First-principles data

r2SCAN predicts that Cs3Li3As2 (R-3m) has an E_f of -0.62 eV/atom.